First-principles data

## ScZrFe10 [#47]
r2SCAN results
electrons per atom (filled shells, Sc 3d): 1.9
band centre from the Fermi level (filled shells, Sc 3d): -1.83 eV
electrons per atom (filled shells, Zr 4d): 3.1
band centre from the Fermi level (filled shells, Zr 4d): -2.30 eV
electrons per atom (filled shells, Fe 3d): 6.8
band centre from the Fermi level (filled shells, Fe 3d): -2.33 eV

## Ti8VGa2 [#71]
r2SCAN results
electrons per atom (filled shells, Ga 4p): 2.8
band centre from the Fermi level (filled shells, Ga 4p): -2.41 eV

## ScZrZn3 [#63]
r2SCAN results
electrons per atom (filled shells, Sc 3d): 2.1
band centre from the Fermi level (filled shells, Sc 3d): -1.33 eV
electrons per atom (filled shells, Zr 4d): 3.6
band centre from the Fermi level (filled shells, Zr 4d): -1.62 eV
electrons per atom (filled shells, Zn 3d): 9.9
band centre from the Fermi level (filled shells, Zn 3d): -7.20 eV

## Tl2Cr2AsS6 [#12]
r2SCAN results
electrons per atom (filled shells, Tl 6s): 1.8
band centre from the valence band top (filled shells, Tl 6s): -4.89 eV
electrons per atom (filled shells, Tl 6p): 0.9
electrons per atom (filled shells, Cr 3d): 4.7
band centre from the valence band top (filled shells, Cr 3d): -2.23 eV
electrons per atom (filled shells, As 4s): 1.8

## C4H4CdN10 [#60]
r2SCAN+rVV10 results
electrons per atom (filled shells, H 1s): 0.5
band centre from the valence band top (filled shells, H 1s): -8.02 eV

## VP2O7 [#43]
r2SCAN+U results
electrons per atom (filled shells, V 3d): 3.0
band centre from the valence band top (filled shells, V 3d): -3.19 eV
electrons per atom (filled shells, P 3p): 1.0
band centre from the valence band top (filled shells, P 3p): -7.22 eV
electrons per atom (filled shells, O 2p): 4.8
band centre from the valence band top (filled shells, O 2p): -4.46 eV

## Sc5ZrCo6 [Cmmm]
r2SCAN results
electrons per atom (filled shells, Sc 3d): 2.0
band centre from the Fermi level (filled shells, Sc 3d): -1.71 eV
electrons per atom (filled shells, Zr 4d): 3.3
band centre from the Fermi level (filled shells, Zr 4d): -2.18 eV
electrons per atom (filled shells, Co 3d): 7.9
band centre from the Fermi level (filled shells, Co 3d): -1.70 eV

## Cs2ThBr4F2 [#12]
r2SCAN+rVV10 results
electrons per atom (filled shells, Cs 5p): 6.0
band centre from the valence band top (filled shells, Cs 5p): -6.37 eV
electrons per atom (filled shells, Th 6d): 1.5
band centre from the valence band top (filled shells, Th 6d): -2.48 eV
electrons per atom (filled shells, Th 5f): 0.6
band centre from the valence band top (filled shells, Th 5f): -2.00 eV

## Mg3ZnGa [#1]
r2SCAN results
electrons per atom (filled shells, Zn 3d): 10
band centre from the Fermi level (filled shells, Zn 3d): -7.60 eV
electrons per atom (filled shells, Ga 4s): 1.7
band centre from the Fermi level (filled shells, Ga 4s): -6.28 eV
electrons per atom (filled shells, Ga 4p): 3.5
band centre from the Fermi level (filled shells, Ga 4p): -2.66 eV

## Ba2Pt4AgGe3 [#115]
r2SCAN results
electrons per atom (filled shells, Ge 4s): 1.6
band centre from the Fermi level (filled shells, Ge 4s): -8.79 eV
electrons per atom (filled shells, Ge 4p): 3.0
band centre from the Fermi level (filled shells, Ge 4p): -3.52 eV

## Sc2Cu3Ga5 [Cmc21]
r2SCAN results
electrons per atom (filled shells, Sc 3d): 1.9
band centre from the Fermi level (filled shells, Sc 3d): -2.13 eV
electrons per atom (filled shells, Cu 3d): 9.7
band centre from the Fermi level (filled shells, Cu 3d): -3.83 eV
electrons per atom (filled shells, Ga 4s): 1.2
band centre from the Fermi level (filled shells, Ga 4s): -6.75 eV

## PbAu2F8 [#97]
r2SCAN results
electrons per atom (filled shells, Pb 6s): 1.9
band centre from the valence band top (filled shells, Pb 6s): -4.29 eV
electrons per atom (filled shells, Pb 6p): 0.6
band centre from the valence band top (filled shells, Pb 6p): -3.73 eV
electrons per atom (filled shells, Au 5d): 8.6
band centre from the valence band top (filled shells, Au 5d): -2.88 eV

## Na4YbGe2Se6 [#5]
r2SCAN results
electrons per atom (filled shells, Yb 5d): 1.5
electrons per atom (filled shells, Yb 4f): 13.8
band centre from the valence band top (filled shells, Yb 4f): -0.04 eV
electrons per atom (filled shells, Ge 4s): 1.3
band centre from the valence band top (filled shells, Ge 4s): -10.78 eV
electrons per atom (filled shells, Ge 4p): 2.3

## MnNi5 [Cm]
r2SCAN results
electrons per atom (filled shells, Mn 3d): 5.7
band centre from the Fermi level (filled shells, Mn 3d): -2.74 eV
electrons per atom (filled shells, Ni 3d): 8.8
band centre from the Fermi level (filled shells, Ni 3d): -2.30 eV

## Hf2TiPd4As4 [#6]
r2SCAN results
electrons per atom (filled shells, As 4s): 1.5
band centre from the Fermi level (filled shells, As 4s): -12.12 eV
electrons per atom (filled shells, As 4p): 3.7
band centre from the Fermi level (filled shells, As 4p): -4.21 eV

## Ti8Bi2Te [#12]
r2SCAN results
electrons per atom (filled shells, Ti 3d): 3.0
band centre from the Fermi level (filled shells, Ti 3d): -1.41 eV
electrons per atom (filled shells, Bi 6s): 1.6
band centre from the Fermi level (filled shells, Bi 6s): -12.08 eV
electrons per atom (filled shells, Bi 6p): 3.7
band centre from the Fermi level (filled shells, Bi 6p): -3.96 eV

## SrTiO3 [#99]
r2SCAN results
electrons per atom (filled shells, Ti 3d): 2.0
band centre from the valence band top (filled shells, Ti 3d): -3.40 eV
electrons per atom (filled shells, O 2p): 5.1
band centre from the valence band top (filled shells, O 2p): -2.32 eV

## CaMnGa3 [#119]
r2SCAN results
electrons per atom (filled shells, Mn 3d): 5.5
band centre from the Fermi level (filled shells, Mn 3d): -3.20 eV
electrons per atom (filled shells, Ga 4s): 1.1
band centre from the Fermi level (filled shells, Ga 4s): -6.97 eV
electrons per atom (filled shells, Ga 4p): 2.6
band centre from the Fermi level (filled shells, Ga 4p): -3.03 eV

## TiVO4 [#1]
r2SCAN+U results
electrons per atom (filled shells, Ti 3d): 1.9
band centre from the valence band top (filled shells, Ti 3d): -4.66 eV
electrons per atom (filled shells, V 3d): 2.9
band centre from the valence band top (filled shells, V 3d): -3.72 eV
electrons per atom (filled shells, O 2p): 4.9
band centre from the valence band top (filled shells, O 2p): -3.89 eV

## NbRhGa [#189]
r2SCAN results
electrons per atom (filled shells, Nb 4d): 4.2
band centre from the Fermi level (filled shells, Nb 4d): -2.71 eV
electrons per atom (filled shells, Rh 4d): 8.2
band centre from the Fermi level (filled shells, Rh 4d): -3.35 eV
electrons per atom (filled shells, Ga 4s): 1.0
band centre from the Fermi level (filled shells, Ga 4s): -7.53 eV

## Zr2Au6Al [#12]
r2SCAN results
electrons per atom (filled shells, Zr 4d): 3.1
band centre from the Fermi level (filled shells, Zr 4d): -3.06 eV
electrons per atom (filled shells, Au 5d): 9.6
band centre from the Fermi level (filled shells, Au 5d): -5.29 eV
electrons per atom (filled shells, Al 3p): 2.5
band centre from the Fermi level (filled shells, Al 3p): -4.24 eV

## Nb4VB6 [#65]
r2SCAN results
electrons per atom (filled shells, Nb 4d): 4.1
band centre from the Fermi level (filled shells, Nb 4d): -3.25 eV
electrons per atom (filled shells, V 3d): 3.8
band centre from the Fermi level (filled shells, V 3d): -2.83 eV
electrons per atom (filled shells, B 2p): 2.5
band centre from the Fermi level (filled shells, B 2p): -4.92 eV

## C10H9CuN3O6PV [#2]
r2SCAN+rVV10 results
electrons per atom (filled shells, Cu 3d): 9.2
band centre from the valence band top (filled shells, Cu 3d): -2.30 eV
electrons per atom (filled shells, V 3d): 3.0
band centre from the valence band top (filled shells, V 3d): -4.22 eV
electrons per atom (filled shells, C 2p): 2.7
band centre from the valence band top (filled shells, C 2p): -5.24 eV

## Cu3Al [I4/mmm]
r2SCAN results
electrons per atom (filled shells, Cu 3d): 9.7
band centre from the Fermi level (filled shells, Cu 3d): -3.50 eV
electrons per atom (filled shells, Al 3p): 2.8
band centre from the Fermi level (filled shells, Al 3p): -4.08 eV